Formula	Symmetry	System	Theory	Remark	Result
a free-standing (111) film of 6 cation layers cut from polar orthorhombic (Pca21) ZrO2	-	polar axis c, bare	one-shot HSE06 on r2SCAN+rVV10 orbitals and geometries	not checked against measurements; the k-mesh can miss a band edge	Eea relative to the bulk conduction-band edge (positively polarised face) 1.66 eV; Eea relative to the bulk conduction-band edge (negatively polarised face) 3.49 eV
Langmuir–Hinshelwood step MoBr* + H* → Mo* + HBr* on Si-terminated Mo₅Si₃(110)	-	-	rev-vdW-DF2	the saddle is mainly another motion than the bond's breaking	stretched Mo-Br bond length in the TS geometry (bond breaking) 5.77 Å; bromine-hydrogen distance in the activated complex (bond being formed) 1.46 Å; magnitude of the imaginary vibrational wavenumber at the saddle point, slab kept rigid 170 1/cm; net Bader charge of the adsorbate at the transition state -0.03 e; ΔE_ZPE‡ for the forward reaction -0.04 eV
O₂Ru	P4₂/mnm	migration of the H interstitial, slowest diffusion direction, in the (001) plane, tunneling neglected	PBEsol + harmonic transition-state theory on rescaled r2SCAN geometries and vibrations	not checked against measurements; run without spin, though r2SCAN would give the crystal moments	log₁₀[D(100 °C)/(m² s⁻¹)] -22.8; log₁₀[D(400 °C)/(m² s⁻¹)] -15.3; log₁₀[D(800 °C)/(m² s⁻¹)] -11.9; effective activation energy of diffusivity, −kB d(ln D)/d(1/T), at 400 °C 1.24 eV; log10 of the diffusion pre-exponential factor D0 (m²/s) at 400 °C -6.0
4H-CSi	-	Si-site P paired with C-site P, ground-state structure at each charge state q	HSE06	the pair may not be bound; not checked against measurements	thermodynamic transition level ε(+2/0) relative to the valence band maximum at a hydrostatic volumetric strain of -1.5% 2.480 eV; thermodynamic transition level ε(+2/0) relative to the valence band maximum at a hydrostatic volumetric strain of +1.5% 2.445 eV; Fermi level above EV at which the stable charge state changes between +2 and 0, with -2% biaxial strain in the (001) plane 2.422 eV; Fermi level above EV at which the stable charge state changes between +2 and 0, with +2% biaxial strain in the (001) plane 2.301 eV; defect level E(+2/0) − Ev in the most stable orientation, uniaxially stressed along [100] to -1% strain 2.388 eV; defect level E(+2/0) − Ev in the most stable orientation, uniaxially stressed along [100] to +1% strain 2.407 eV
a-Ga₂O₃	-	nearest metal to an H on metal at an O vacancy holding two H (charge 0)	LAK ΔSCF on r2SCAN geometries	not checked against measurements; a learned potential made the glass	Ga 2p ⟨ΔEb⟩ over 8 Ga sites (zero at the mean Ga binding energy of the film without defects) 0.08 eV; lowest Ga 2p chemical shift from the mean gallium binding energy in the defect-free film (8 sites where the atom is gallium) -0.37 eV; Ga 2p chemical shift with respect to the average Ga 2p binding energy in the defect-free film, highest of 8 sites where that atom is gallium 0.64 eV; site-to-site variation (1σ) in the Ga 2p core-level shift across the 8 sites where the atom in question is Ga 0.34 eV
otherwise H-covered Ge(001)-2×1, strained by +1.5% in its plane	-	reaction Cl* + H* → HCl(g) (recombinative desorption) at neighbouring atoms of two dimers in one row (Ge-Cl and Ge-H), 2.64 nm² cell	r2SCAN+rVV10	not checked against measurements	reaction energy to the separated products 2.36 eV
H interstitial in 3:1:2 (In:Ga:Zn) amorphous In-Ga-Zn oxide	-	-	HISS	a learned potential made the glass; not checked against measurements; some of its traps are shallow in r2SCAN, and may ionise in a larger cell	standard deviation σ across sites of the energy of H bound as O–H beside two trapped electrons with respect to hydridic H, both at charge -1 0.48 eV
antiparallel bilayer of WSe2 midway between AbA BaB and AbA CbC stacking	-	registry given bottom first, anions in caps	LDA	not checked against measurements	relative energy with respect to AbA BaB stacking 33.16 meV per unit cell; vertical separation between the closest atomic planes of neighboring layers 3.261 Å